First-principles data

formula  space group  theory  remark  net magnetization [μ_B/atom]
Ti4Ni5Sb5  I-4  r²SCAN  -  0.0
BaNb2O6  Pbam, No. 55  r²SCAN  -  0.0
VW11O33  P1  r²SCAN  the magnetic order is undecided  0.0
RhGeTe  P21/c, No. 14  r2SCAN+rVV10  -  0.0